hexagonal Rh$_2$Fr$_3$H$_9$ (P6$_3$/mmc, No. 194)
functional: r2SCAN
electrons per atom (filled shells, Rh 4d): 8.3
band centre from the valence band top (filled shells, Rh 4d): -1.62 eV
electrons per atom (filled shells, H 1s): 1.2
band centre from the valence band top (filled shells, H 1s): -2.79 eV